Relaxed structures from a DFT study of interstitial Mn at the 90° Shockley partial in Si (Fd-3m)

They can include metastable forms and reference structures, such as a clean host or a free molecule. Learned potentials proposed many of the starting structures, and made any amorphous part.

The defect in the dipole's cell (MnSi576, charge +2, net moment 5 μB), relaxed in r2SCAN:
577
Lattice="18.8602 -18.9094 0.0129 21.0645 18.9094 -0.0214 0 0 15.3992" pbc="T T T"
Si 19.646 -16.148 0.016
Si 21.834 -15.347 0.019
Si 15.077 -12.983 0.011
Si 21.74 -12.99 0.014
Si 17.3 -12.196 0.015
Si 23.925 -12.162 0.014
Si 10.55 -9.859 0.016
Si 17.263 -9.831 0.013
Si 23.897 -9.821 0.011
Si 19.489 -9.05 0.013
Si 19.517 -6.69 0.014
Si 26.123 -6.703 0.003
Si 8.26 -5.883 0.01
Si 15.07 -5.894 0.007
Si 21.745 -5.902 0.011
Si 28.338 -5.94 0.024
Si 28.376 -3.595 0.025
Si 15.166 -3.529 0.007
Si 21.846 -3.544 0.012
Si 3.684 -2.758 0.019
Si 17.44 -2.755 0.008
Si 24.081 -2.753 0.002
Si 17.736 -0.406 0.017
Si 1.087 0.399 0.025
Si 19.974 0.4 -0.002
Si 20.257 2.748 0.01
Si 34.023 2.744 0.001
Si 7.34 2.79 0.003
Si 13.744 2.894 0.02
Si 29.33 3.434 0.043
Si 22.506 3.545 0.008
Si 15.953 3.604 0.011
Si 36.241 3.563 -0.001
Si 29.364 5.834 0.023
Si 16.016 5.939 0.013
Si 22.616 5.903 0.007
Si 31.61 6.649 -0.005
Si 18.226 6.709 0.007
Si 24.86 6.679 0.008
Si 24.893 9.046 0.004
Si 11.642 9.06 -0.005
Si 18.25 9.055 0.007
Si 13.847 9.822 0.034
Si 20.457 9.846 0
Si 27.128 9.829 0.014
Si 20.427 12.201 -0.004
Si 27.104 12.204 0.001
Si 16.023 12.931 -0.008
Si 22.634 12.994 -0.005
Si 22.541 15.352 -0.009
Si 18.11 16.132 -0.012
Si 3.352 -0.399 0.08
Si 7.63 0.427 0.072
Si 13.827 12.16 0.062
Si 30.591 -2.86 0.155
Si 13.348 0.613 0.266
Si 31.147 -0.618 0.634
Si 11.134 0.616 1.257
Si 33.446 -0.61 1.547
Si 11.719 -3.423 1.807
Si 10.578 2.867 1.762
Si 16.333 -16.138 1.937
Si 18.535 -15.34 1.942
Si 18.426 -12.984 1.938
Si 25.025 -12.959 1.925
Si 13.902 -12.248 1.936
Si 20.634 -12.197 1.938
Si 13.894 -9.856 1.93
Si 20.597 -9.841 1.935
Si 27.186 -9.82 1.911
Si 16.134 -9.059 1.94
Si 29.406 -9.099 1.932
Si 9.431 -9.038 1.942
Si 22.805 -9.045 1.937
Si 29.397 -6.776 1.937
Si 16.165 -6.684 1.943
Si 22.828 -6.695 1.936
Si 9.436 -6.634 1.931
Si 18.412 -5.906 1.94
Si 25.045 -5.917 1.929
Si 11.687 -5.822 1.87
Si 25.121 -3.565 1.93
Si 4.836 -3.536 1.948
Si 18.514 -3.543 1.943
Si 33.764 -2.919 1.933
Si 20.765 -2.751 1.933
Si 27.34 -2.796 1.944
Si 14.056 -2.7 1.911
Si 21.039 -0.4 1.917
Si 27.609 -0.447 1.896
Si 23.31 0.393 1.864
Si 37.721 0.413 1.905
Si 23.615 2.742 1.921
Si 4.078 2.761 1.934
Si 16.966 2.756 1.94
Si 32.74 3.397 1.925
Si 19.191 3.547 1.937
Si 25.908 3.495 1.915
Si 6.23 3.608 1.906
Si 12.712 3.728 1.925
Si 32.724 5.815 1.918
Si 19.297 5.901 1.932
Si 25.986 5.871 1.923
Si 12.735 6.035 1.935
Si 14.95 6.735 1.939
Si 21.52 6.697 1.931
Si 8.344 6.766 1.865
Si 28.267 9.033 1.938
Si 21.557 9.056 1.929
Si 17.155 9.842 1.932
Si 23.781 9.845 1.927
Si 17.124 12.184 1.929
Si 23.758 12.21 1.924
Si 19.315 12.981 1.922
Si 25.981 13.008 1.927
Si 19.221 15.331 1.908
Si 21.404 16.142 1.914
Si 21.09 18.5 1.923
Si 31.596 -6.028 2.039
Si 7.059 -2.706 1.957
Si 14.529 -0.372 2.012
Si 4.482 0.414 2
Si 16.746 0.402 1.964
Si 30.395 2.659 2.031
Si 28.247 6.633 1.959
Si 14.956 9.062 1.95
Si 31.569 -3.69 2.089
Si 6.794 -0.34 2.107
Si 29.818 0.347 2.325
Mn 31.977 -0.955 3.509
Si 11.234 -0.342 3.464
Si 34.32 0.373 3.661
Si 9.469 3.681 3.697
Si 26.088 -9.075 3.844
Si 12.777 -9.028 3.847
Si 12.792 -6.628 3.825
Si 10.659 -2.648 3.755
Si 24.278 -0.407 3.824
Si 36.611 -0.439 3.781
Si 1.109 0.407 3.843
Si 26.494 0.385 3.767
Si 33.995 2.729 3.825
Si 13.685 2.782 3.831
Si 22.519 3.542 3.847
Si 36.226 3.541 3.834
Si 9.45 6.006 3.767
Si 24.873 6.685 3.845
Si 24.911 9.061 3.847
Si 20.419 12.191 3.849
Si 27.148 12.252 3.847
Si 22.624 12.983 3.847
Si 22.524 15.339 3.84
Si 18.127 16.127 3.838
Si 19.652 -16.144 3.867
Si 21.838 -15.341 3.87
Si 15.067 -13.002 3.857
Si 21.736 -12.991 3.863
Si 17.293 -12.211 3.861
Si 23.928 -12.196 3.86
Si 10.548 -9.865 3.862
Si 23.888 -9.853 3.858
Si 17.262 -9.846 3.86
Si 19.488 -9.061 3.86
Si 19.517 -6.701 3.859
Si 26.083 -6.747 3.856
Si 28.303 -6.056 3.863
Si 15.054 -5.868 3.866
Si 21.742 -5.907 3.859
Si 8.323 -5.803 3.864
Si 28.271 -3.746 3.86
Si 21.839 -3.552 3.855
Si 34.836 -3.626 3.887
Si 15.125 -3.491 3.872
Si 8.311 -3.388 3.855
Si 3.659 -2.767 3.864
Si 24.066 -2.761 3.852
Si 17.419 -2.742 3.87
Si 3.34 -0.407 3.869
Si 17.72 -0.393 3.925
Si 13.43 0.425 3.904
Si 19.991 0.398 3.876
Si 20.269 2.749 3.858
Si 26.977 2.708 3.879
Si 7.295 2.892 3.858
Si 15.901 3.553 3.861
Si 29.355 5.83 3.913
Si 15.993 5.905 3.863
Si 22.627 5.905 3.85
Si 31.607 6.64 3.852
Si 18.208 6.686 3.856
Si 11.642 6.769 3.856
Si 18.24 9.036 3.854
Si 11.638 9.089 3.864
Si 13.857 9.805 3.883
Si 20.447 9.835 3.854
Si 27.15 9.86 3.855
Si 13.848 12.128 3.924
Si 16.026 12.94 3.866
Si 29.315 3.428 3.974
Si 30.418 -2.932 4.08
Si 7.705 0.602 4.124
Si 29.766 -0.619 4.614
Si 9.908 0.607 5.125
Si 27.566 -0.625 5.567
Si 10.445 2.85 5.63
Si 11.709 -3.433 5.74
Si 33.424 -0.443 5.707
Si 37.71 0.403 5.706
Si 8.356 6.744 5.718
Si 21.113 18.506 5.739
Si 16.307 -16.149 5.785
Si 18.516 -15.353 5.791
Si 18.415 -12.995 5.79
Si 25.022 -12.946 5.798
Si 13.942 -12.203 5.783
Si 20.624 -12.208 5.789
Si 20.584 -9.854 5.788
Si 13.914 -9.827 5.77
Si 27.191 -9.833 5.765
Si 22.792 -9.065 5.783
Si 29.397 -9.075 5.799
Si 9.429 -9.045 5.789
Si 16.15 -9.047 5.782
Si 29.392 -6.752 5.813
Si 16.178 -6.679 5.78
Si 22.806 -6.72 5.786
Si 9.434 -6.644 5.786
Si 25.017 -5.956 5.783
Si 18.423 -5.905 5.784
Si 11.681 -5.83 5.764
Si 4.821 -3.553 5.78
Si 25.061 -3.622 5.786
Si 18.528 -3.547 5.783
Si 27.273 -2.921 5.789
Si 20.777 -2.751 5.783
Si 33.712 -2.82 5.788
Si 7.029 -2.709 5.771
Si 14.017 -2.695 5.821
Si 21.058 -0.402 5.794
Si 4.32 0.407 5.821
Si 16.587 0.408 5.849
Si 23.295 0.407 5.776
Si 16.953 2.749 5.788
Si 4.081 2.771 5.783
Si 23.594 2.755 5.783
Si 19.188 3.539 5.78
Si 25.865 3.532 5.785
Si 32.856 3.514 5.785
Si 6.238 3.628 5.802
Si 12.658 3.582 5.758
Si 12.703 5.927 5.766
Si 19.295 5.898 5.78
Si 25.97 5.897 5.781
Si 32.783 5.89 5.772
Si 14.916 6.691 5.789
Si 21.522 6.688 5.776
Si 28.226 6.665 5.81
Si 14.939 9.03 5.806
Si 21.557 9.048 5.776
Si 28.258 9.051 5.787
Si 17.146 9.81 5.78
Si 23.781 9.833 5.774
Si 17.128 12.151 5.778
Si 23.753 12.198 5.769
Si 19.312 12.98 5.774
Si 25.974 12.993 5.77
Si 19.227 15.335 5.772
Si 21.412 16.144 5.766
Si 31.6 -6.029 5.856
Si 31.586 -3.707 5.935
Si 6.528 -0.375 5.884
Si 14.265 -0.334 5.95
Si 30.627 2.692 5.88
Si 31.211 0.378 6.183
Si 9.815 -0.374 7.31
Si 10.408 -2.681 7.598
Si 26.733 0.35 7.588
Si 34.526 0.39 7.608
Si 9.465 3.673 7.59
Si 9.441 5.996 7.645
Si 19.645 -16.149 7.717
Si 21.833 -15.348 7.719
Si 15.073 -12.989 7.713
Si 21.739 -12.991 7.714
Si 17.296 -12.199 7.716
Si 23.924 -12.164 7.714
Si 10.549 -9.861 7.715
Si 17.261 -9.835 7.713
Si 23.896 -9.823 7.711
Si 19.487 -9.052 7.713
Si 12.785 -9.05 7.697
Si 26.104 -9.045 7.69
Si 12.814 -6.664 7.675
Si 19.514 -6.692 7.714
Si 26.12 -6.706 7.707
Si 8.26 -5.883 7.71
Si 15.07 -5.895 7.707
Si 21.742 -5.905 7.713
Si 28.333 -5.943 7.731
Si 28.377 -3.598 7.744
Si 34.819 -3.643 7.699
Si 8.185 -3.51 7.699
Si 15.166 -3.529 7.707
Si 21.841 -3.546 7.714
Si 3.684 -2.758 7.72
Si 17.44 -2.755 7.708
Si 24.075 -2.756 7.712
Si 17.736 -0.406 7.717
Si 24.422 -0.413 7.654
Si 36.73 -0.416 7.651
Si 1.086 0.398 7.728
Si 19.975 0.399 7.699
Si 20.257 2.748 7.71
Si 27.015 2.705 7.673
Si 34.018 2.723 7.71
Si 7.34 2.789 7.702
Si 13.744 2.894 7.72
Si 29.326 3.432 7.748
Si 22.506 3.545 7.71
Si 15.953 3.604 7.711
Si 36.233 3.556 7.701
Si 29.362 5.832 7.72
Si 16.016 5.939 7.714
Si 22.616 5.903 7.707
Si 31.608 6.647 7.698
Si 11.645 6.735 7.687
Si 18.226 6.708 7.707
Si 24.859 6.679 7.709
Si 24.893 9.046 7.705
Si 11.642 9.057 7.696
Si 18.25 9.054 7.709
Si 13.848 9.816 7.732
Si 20.458 9.846 7.702
Si 27.128 9.828 7.714
Si 20.427 12.201 7.7
Si 27.104 12.204 7.701
Si 16.022 12.93 7.691
Si 22.634 12.993 7.696
Si 22.541 15.351 7.693
Si 18.111 16.13 7.689
Si 3.351 -0.4 7.779
Si 7.631 0.427 7.772
Si 13.829 12.148 7.772
Si 30.588 -2.864 7.874
Si 13.349 0.612 7.966
Si 31.139 -0.626 8.369
Si 11.135 0.615 8.956
Si 33.342 -0.615 9.35
Si 11.719 -3.423 9.507
Si 10.579 2.866 9.462
Si 16.329 -16.142 9.638
Si 18.53 -15.341 9.642
Si 18.425 -12.986 9.638
Si 25.024 -12.961 9.625
Si 13.899 -12.25 9.637
Si 20.632 -12.197 9.637
Si 13.893 -9.858 9.629
Si 20.596 -9.842 9.635
Si 27.184 -9.824 9.611
Si 16.133 -9.06 9.64
Si 29.402 -9.102 9.631
Si 9.431 -9.039 9.642
Si 22.804 -9.045 9.637
Si 29.398 -6.783 9.64
Si 16.165 -6.684 9.643
Si 22.829 -6.695 9.636
Si 9.436 -6.634 9.63
Si 18.412 -5.907 9.641
Si 25.044 -5.914 9.631
Si 11.687 -5.822 9.569
Si 25.131 -3.563 9.635
Si 4.836 -3.536 9.649
Si 18.513 -3.543 9.644
Si 33.747 -2.902 9.632
Si 20.764 -2.752 9.636
Si 14.056 -2.7 9.611
Si 21.036 -0.4 9.621
Si 27.607 -0.435 9.602
Si 23.303 0.394 9.579
Si 37.708 0.407 9.607
Si 23.615 2.742 9.623
Si 4.077 2.76 9.633
Si 16.966 2.756 9.641
Si 32.731 3.393 9.628
Si 19.192 3.547 9.638
Si 25.907 3.497 9.623
Si 6.228 3.606 9.606
Si 12.712 3.728 9.624
Si 32.723 5.808 9.617
Si 19.297 5.901 9.633
Si 25.986 5.872 9.624
Si 12.735 6.035 9.635
Si 14.949 6.735 9.639
Si 21.521 6.697 9.632
Si 8.342 6.763 9.565
Si 28.268 9.03 9.637
Si 21.557 9.056 9.63
Si 17.153 9.844 9.632
Si 23.781 9.845 9.628
Si 17.121 12.187 9.631
Si 23.758 12.209 9.625
Si 19.312 12.986 9.624
Si 25.981 13.007 9.627
Si 19.216 15.336 9.616
Si 21.4 16.142 9.614
Si 21.08 18.5 9.619
Si 31.589 -6.019 9.729
Si 27.347 -2.79 9.666
Si 7.059 -2.707 9.657
Si 14.529 -0.372 9.713
Si 4.482 0.414 9.699
Si 16.747 0.402 9.666
Si 30.385 2.649 9.73
Si 28.248 6.63 9.659
Si 14.955 9.062 9.652
Si 31.575 -3.695 9.803
Si 6.794 -0.34 9.807
Si 29.804 0.346 10.018
Si 11.234 -0.342 11.164
Si 34.262 0.347 11.357
Si 9.469 3.681 11.397
Si 26.087 -9.074 11.543
Si 12.777 -9.028 11.546
Si 12.792 -6.628 11.525
Si 10.659 -2.648 11.455
Si 24.291 -0.407 11.531
Si 36.571 -0.419 11.478
Si 1.105 0.406 11.538
Si 26.507 0.373 11.488
Si 33.992 2.712 11.52
Si 13.685 2.783 11.531
Si 36.216 3.539 11.531
Si 9.45 6.005 11.467
Si 31.607 6.64 11.55
Si 24.874 6.685 11.547
Si 24.911 9.06 11.548
Si 20.416 12.192 11.549
Si 27.148 12.251 11.547
Si 22.623 12.984 11.546
Si 22.521 15.34 11.54
Si 18.112 16.145 11.537
Si 19.651 -16.145 11.566
Si 21.836 -15.342 11.569
Si 15.068 -13.005 11.556
Si 21.735 -12.992 11.562
Si 17.292 -12.21 11.56
Si 23.927 -12.196 11.559
Si 10.548 -9.865 11.561
Si 23.888 -9.854 11.558
Si 17.263 -9.846 11.559
Si 19.488 -9.06 11.559
Si 19.518 -6.7 11.559
Si 26.088 -6.747 11.554
Si 28.303 -6.046 11.559
Si 15.053 -5.868 11.565
Si 21.743 -5.906 11.56
Si 8.323 -5.803 11.564
Si 28.327 -3.74 11.567
Si 21.843 -3.551 11.556
Si 34.824 -3.616 11.579
Si 15.125 -3.491 11.572
Si 8.311 -3.388 11.554
Si 3.657 -2.768 11.564
Si 24.069 -2.76 11.554
Si 17.418 -2.742 11.57
Si 3.337 -0.407 11.566
Si 17.72 -0.393 11.627
Si 13.43 0.425 11.604
Si 19.992 0.398 11.58
Si 20.27 2.748 11.559
Si 26.982 2.7 11.579
Si 7.295 2.891 11.557
Si 22.521 3.541 11.55
Si 15.901 3.554 11.562
Si 29.356 5.826 11.614
Si 15.992 5.906 11.564
Si 22.628 5.904 11.551
Si 18.207 6.688 11.556
Si 11.642 6.769 11.556
Si 18.238 9.038 11.554
Si 11.637 9.089 11.563
Si 13.855 9.811 11.583
Si 20.446 9.836 11.554
Si 27.151 9.858 11.555
Si 13.842 12.133 11.616
Si 16.019 12.951 11.564
Si 30.458 -2.872 11.73
Si 29.317 3.427 11.674
Si 7.704 0.602 11.823
Si 29.904 -0.622 12.228
Si 9.907 0.607 12.825
Si 27.695 -0.615 13.229
Si 10.445 2.85 13.33
Si 11.709 -3.433 13.44
Si 33.411 -0.436 13.383
Si 37.712 0.403 13.389
Si 8.356 6.745 13.417
Si 21.113 18.509 13.436
Si 16.307 -16.149 13.479
Si 18.515 -15.352 13.489
Si 18.416 -12.994 13.488
Si 25.023 -12.946 13.498
Si 13.944 -12.199 13.48
Si 20.625 -12.206 13.489
Si 20.587 -9.851 13.487
Si 13.916 -9.824 13.469
Si 27.192 -9.832 13.463
Si 22.795 -9.061 13.482
Si 29.398 -9.071 13.498
Si 9.429 -9.046 13.489
Si 16.152 -9.044 13.481
Si 16.18 -6.678 13.479
Si 22.813 -6.715 13.485
Si 29.395 -6.75 13.504
Si 9.434 -6.645 13.486
Si 31.598 -6.009 13.548
Si 18.424 -5.904 13.483
Si 25.024 -5.946 13.479
Si 11.681 -5.83 13.464
Si 4.82 -3.552 13.479
Si 25.083 -3.612 13.482
Si 18.529 -3.546 13.482
Si 27.292 -2.896 13.466
Si 20.778 -2.751 13.483
Si 33.701 -2.797 13.476
Si 7.029 -2.709 13.47
Si 14.016 -2.694 13.52
Si 21.064 -0.402 13.497
Si 4.318 0.407 13.519
Si 16.586 0.408 13.549
Si 23.305 0.404 13.48
Si 16.953 2.749 13.488
Si 4.081 2.772 13.482
Si 23.599 2.753 13.485
Si 19.187 3.54 13.48
Si 25.871 3.529 13.483
Si 32.858 3.524 13.471
Si 6.238 3.629 13.501
Si 12.658 3.583 13.458
Si 12.703 5.928 13.466
Si 19.295 5.898 13.48
Si 25.972 5.894 13.482
Si 32.787 5.895 13.469
Si 14.914 6.695 13.49
Si 21.522 6.688 13.476
Si 28.228 6.664 13.51
Si 14.936 9.036 13.505
Si 21.557 9.048 13.475
Si 28.259 9.05 13.488
Si 17.144 9.813 13.48
Si 23.781 9.834 13.473
Si 17.125 12.155 13.472
Si 23.753 12.198 13.468
Si 19.309 12.985 13.472
Si 25.974 12.993 13.47
Si 19.22 15.341 13.462
Si 21.407 16.146 13.466
Si 31.579 -3.687 13.595
Si 6.527 -0.375 13.583
Si 14.264 -0.334 13.65
Si 30.636 2.696 13.582
Si 31.24 0.394 13.847
Si 9.814 -0.373 15.01
Si 26.785 0.335 15.245
Si 34.571 0.43 15.209
Si 10.408 -2.681 15.297
Si 24.454 -0.413 15.349
Si 36.755 -0.412 15.349
Si 9.465 3.674 15.289
Si 9.441 5.997 15.344
Si 12.786 -9.049 15.396
Si 26.106 -9.042 15.388
Si 12.814 -6.664 15.375
Si 34.816 -3.642 15.365
Si 8.186 -3.51 15.398
Si 27.024 2.696 15.371
Si 11.646 6.737 15.387
